Simulation summary

Crystal; Symmetry; Theory; Remark; Result
Cu2HgSiTe3Se; Cm; HSE06 + spin-orbit coupling; -; "undoped Seebeck coefficient (best conducting, 300 K) 15 μV/K; undoped Seebeck coefficient (best conducting, 600 K) -147 μV/K; undoped Seebeck coefficient (best conducting, 900 K) -171 μV/K; undoped Seebeck coefficient (second, 300 K) -453 μV/K; undoped Seebeck coefficient (second, 600 K) -276 μV/K; undoped Seebeck coefficient (second, 900 K) -201 μV/K"
SnAg2BaSe4; I222, orthorhombic; r2SCAN + spin-orbit coupling; The undoped crystal's own electrons and holes change the coefficient by 10 μV/K or more up to 10¹⁸ per cm³ at 600 K and up to 10¹⁹ at 900 K, and the second set's often at heavier doping and lower temperature too. Those values hang on the gap, and on giving electrons and holes the same relaxation time. r2SCAN usually makes a gap too narrow. HSE06 gives these bands a gap of 0.88 eV; "undoped Seebeck coefficient (a, 300 K) -237 μV/K; undoped Seebeck coefficient (a, 600 K) -130 μV/K; undoped Seebeck coefficient (a, 900 K) -61 μV/K; undoped Seebeck coefficient (b, 300 K) 59 μV/K; undoped Seebeck coefficient (b, 600 K) 72 μV/K; undoped Seebeck coefficient (b, 900 K) 114 μV/K"